{"formula": "In4Ga2AsP2Sb3", "sg": "P1", "xc": "DFT (PBEsol)", "formation enthalpy [eV/atom]": -0.14}
{"formula": "ZrTi3Ge4Si4", "sg": "C222", "xc": "DFT-LDA", "remark": "doubtful: it includes the strain energy of another functional's geometry", "formation enthalpy [eV/atom]": -0.53}
{"formula": "α-cristobalite SiO2", "sg": "P41212", "xc": "PBE+D3(BJ)", "remark": "doubtful: it includes the strain energy of another functional's geometry", "formation enthalpy [eV/atom]": -2.82, "lab value": "formation enthalpy = -909.5 kJ/mol, or -3.142 eV/atom (α-cristobalite, 298 K)"}
{"formula": "Li2TaNbO6", "sg": "R-3", "xc": "DFT (PBEsol)", "formation enthalpy [eV/atom]": -2.70}
{"formula": "BiInSb4Te9", "sg": "Cm", "case": "2D form, 1 layer", "xc": "PET-MAD-S 1.6+D3(BJ) (machine-learned potential)", "formation enthalpy [eV/atom]": -0.15}
{"formula": "Li2BiAsO6", "sg": "R3", "xc": "MACE-MPA-0 (machine-learned potential)", "formation enthalpy [eV/atom]": -1.52}
{"formula": "rock salt CsCl", "xc": "MS2", "remark": "doubtful: it includes the strain energy of another functional's geometry", "formation enthalpy [eV/atom]": -2.12, "lab value": "CsCl (Pm-3m): formation enthalpy = -442.8 kJ/mol (298 K)"}
{"formula": "Y2Ni2Ge", "sg": "Immm", "xc": "r²SCAN+rVV10", "remark": "doubtful: it includes the strain energy of another functional's geometry", "formation enthalpy [eV/atom]": -0.64}